RPBE gives Mn diffusion along the Σ7 (21-30)[0001] symmetric tilt grain boundary in hcp Ru (remark: the same calculation in r2SCAN missed its lab check) a segregation energy relative to the most stable site in bulk Ru (negative = favourable) of -0.43 eV.